A neutral Ti monovacancy in MgTiPt6 in P4/mmm (32-atom supercell, referenced to the pure elements) was studied in DFT-r2SCAN, where its defect formation energy equals 4.73 eV. lithium permanganate in Cmcm was studied in HISS, where its theoretical widest gap near the Fermi level equals 3.101 eV and its theoretical gap between filled and empty levels equals 3.101 eV. Within BLYP, an In atom occupying an Au lattice site in Mg3Au in P63cm (1 out of 6) is found to have a density of states within about 0.4 eV of the Fermi level of 0.281 states/eV per atom. Within PET-MAD-S 1.6 (machine-learned potential), neutral Te on the Sb site in trigonal GST-427 (52-atom supercell, referenced to the pure elements) (remark: doubtful: it includes the strain energy of another functional's geometry) is found to have a defect formation energy of 1.01 eV. Within DFT-r2SCAN, In3TaO4 in Imm2 is found to have a volume of 18.3 Å³ per atom. Within DFT-PBEsol, neutral Co on the Mg site in MgCo6GaC2 in Fm-3m (40-atom host supercell) (remark: doubtful) is found to have a net spin moment of the cell of 8.243 μB. Within vdW-DF2, the (100) surface of RbSrSb in P4/nmm (8.4 Å film) is found to have a surface energy of 0.48 J/m². Within DFT (LDA), Mo2Ru5 in R-3m is found to have a density of states within about 0.4 eV of the Fermi level of 1.134 states/eV per atom. Within r2SCAN+SOC, a Zr atom occupying an Y lattice site (next to 1 Sc, 8 Y and 4 Zn) in Y2ScZn in P4mm (1 out of 16) (remark: doubtful: it includes the strain energy of another functional's geometry) is found to have a substitution energy of 0.52 eV. Within r2SCAN+SOC, the CsF2 (001) surface in I4/mmm (17.8 Å thin film) is found to have a work function of 7.17 eV. Within DFT-HSE06, RuCo2NiAl4 in C2 is found to have a density of states within about 0.4 eV of the Fermi level of 0.213 states/eV per atom, a spin polarisation near the Fermi level of 12.85 % and a largest spin moment on one atom of 1.288 μB. An Au atom occupying a Rh lattice site (next to 8 Mg and 4 Rh) in Mg2WRh3 in P4/mmm (1 out of 12) was studied in BEEF-vdW, where its substitution energy equals -0.28 eV.